[HSE06 with independent particles, at long wavelengths] In2Se2S [I4_1md]: zero-frequency IPA birefringence from the HSE06 band structure = 0.020, independent-particle refractive index n(λ → ∞) from the HSE06 band structure = 2.24
[HSE06 with independent particles, at long wavelengths] stannite Cu2CdSiTe4 [I-42m]: zero-frequency IPA birefringence from the HSE06 band structure = 0.072, independent-particle refractive index n(λ → ∞) from the HSE06 band structure = 2.94
[HSE06 with independent particles, at long wavelengths] Ti2GeO6 [P-31m]: zero-frequency IPA birefringence from the HSE06 band structure = 0.149, independent-particle refractive index n(λ → ∞) from the HSE06 band structure = 2.26
[HSE06 with independent particles, at long wavelengths] NiMnF6 [R-3]: zero-frequency IPA birefringence from the HSE06 band structure = 0.018, independent-particle refractive index n(λ → ∞) from the HSE06 band structure = 1.70
[HSE06 with independent particles, at long wavelengths] Cs2VF5 [P4/mmm]: zero-frequency IPA birefringence from the HSE06 band structure = 0.021, independent-particle refractive index n(λ → ∞) from the HSE06 band structure = 1.46
[HSE06 with independent particles, at long wavelengths] Sc3AlO6 [R-3]: zero-frequency IPA birefringence from the HSE06 band structure = 0.007, independent-particle refractive index n(λ → ∞) from the HSE06 band structure = 1.89
[HSE06 with independent particles, at long wavelengths] Sr6SnO8 [Fm-3m]: zero-frequency IPA birefringence from the HSE06 band structure = 0.000, independent-particle refractive index n(λ → ∞) from the HSE06 band structure = 1.77
[HSE06 with independent particles, at long wavelengths] Li3FeAl2O6 [C2/m]: zero-frequency IPA birefringence from the HSE06 band structure = 0.079, independent-particle refractive index n(λ → ∞) from the HSE06 band structure = 1.80